- KU₂O₆ (P4/nmm, tetragonal): r2SCAN+U volume 16.9 Å³ per atom
- ordered Rb₀.₅K₁.₅S (P4̄m2, tetragonal): r²SCAN formation energy -1.24 eV per atom
- AgCrF₃ (C2/c, monoclinic): r2SCAN+U formation energy -2.06 eV per atom
- Na₃Tm₅Ag₂Te₁₀ (C2/m, monoclinic): HSEsol formation energy -1.29 eV per atom